Calculated properties

1. Ni [Fm-3m], (110) surface, 11.2 Å film: GGA-PBE mean density of states in a window of roughly ±0.2 eV centred on EF 1.839 states/eV per atom, spin polarisation near the Fermi level -79.54 %, maximum spin magnetic moment on a single atom 0.761 μB